DFT results

## amorphous SiO2 with a surface OH density of 4.1 nm⁻², band of the O-H stretch of hydrogen-bonded OH bonded to Si (the 2nd highest in wavenumber of 3 such; one mode per cell) at the reacting site before the step O-H* + SiMe3Cl → O-SiMe3* + HCl, A_cell = 1.5 nm²
rev-vdW-DF2 results
remark: not checked against measurements; one small patch, and a learned potential made the glass
IR intensity per cell with the field normal to the surface: 0.0 km/mol

## Si(110):Cl, band of the symmetric Si-Cl stretch of Cl bonded to Si (one mode per cell) at the reacting site after the step SiCl2(g) + Cl* → SiCl3* (at a surface Si atom), A_cell = 1.3 nm²
PBEsol results
remark: not checked against measurements; the product may have lower forms; rough, from few k-points
infrared band strength per cell, summed over the two in-plane axes: 4.0 km/mol